Simulation summary

amorphous In-Zn-O with In:Zn = 1:2, Zn atom (bonded to 4 O; to 5 O without the defect; 3.36 Å from the defect) at an O vacancy (charge +2; the missing O was bonded to 2 In and 1 Zn; nearest metals In at 2.1 Å, Zn at 2.2 Å, In at 2.3 Å, Zn at 2.6 Å and Zn at 3.2 Å) | r2SCAN meta-GGA (remark: not checked against measurements; a learned potential made the glass; without the cell's charged background, about 0.2 eV higher per unit of positive charge; with the core hole its sign may differ) | initial-state chemical shift of the Zn 1s binding energy from its mean in the defect-free film: 0.15 eV | initial-state contribution to the Zn 1s binding energy shift, referenced to the same atom with no defect present: 0.17 eV
amorphous Ga-Zn oxide (Ga:Zn = 1:1), Zn atom (bonded to 4 O; 3.91 Å from the defect) at interstitial H (charge -1; as H on metal; nearest metals Zn at 1.6 Å, Zn at 1.6 Å, Ga at 2.7 Å, Ga at 3.0 Å and Ga at 3.4 Å) | r2SCAN meta-GGA (remark: not checked against measurements; a learned potential made the glass; usually not the lowest form at this charge; includes a lasting rearrangement of the glass; without the cell's charged background, about 0.2 eV higher per unit of positive charge; with the core hole its sign may differ) | initial-state chemical shift of the Zn 1s binding energy from its mean in the defect-free film: -0.38 eV | initial-state contribution to the Zn 1s binding energy shift, referenced to the same atom with no defect present: -0.02 eV
amorphous Ga-Zn oxide (Ga:Zn = 1:2), Zn atom (bonded to 4 O; 3.80 Å from the defect) at an O vacancy holding one H (charge -1; as H on metal; the missing O was bonded to 4 Zn; nearest metals Zn at 1.7 Å, Zn at 2.0 Å, Zn at 2.3 Å, Zn at 2.7 Å and Zn at 3.3 Å) | r2SCAN meta-GGA (remark: not checked against measurements; a learned potential made the glass; it may ionize in a larger cell; metals trap two of the electrons, and in HSE06 such forms are almost never as stable as charge +1; includes a lasting rearrangement of the glass; without the cell's charged background, about 0.2 eV higher per unit of positive charge; with the core hole its sign may differ) | initial-state chemical shift of the Zn 1s binding energy from its mean in the defect-free film: 0.19 eV | initial-state contribution to the Zn 1s binding energy shift, referenced to the same atom with no defect present: -0.03 eV